{"formula": "YNi2B2C", "sg": "#139", "case": "Ti replacing Y (TiY), 1-in-5 replacement", "xc": "DFT (PBEsol)", "lattice constant a [Å]": 3.450, "lattice constant c [Å]": 10.40, "mean distance from the doped site to its 4 nearest neighbours [Å]": 2.292, "change in volume per atom [%]": -2.314}
{"formula": "Sb2STe2", "sg": "#160", "xc": "MACE-MPA-0+D3(BJ) (machine-learned potential)", "formation energy [eV/atom]": -0.19}